Task: estimate the ωB97M-V/SMD//B3LYP-D4 with no outer waters result for the uncharged aqueous species [GeCl2(H2O)] (singlet trigonal-pyramidal species).
Answer: IAO partial charge of Ge 0.68 e, average intrinsic atomic orbital (IAO) charge per Cl ligand -0.45 e, intrinsic atomic orbital (IAO) charge of the aqua ligand 0.22 e and IAO charge on the most positive H 0.445 e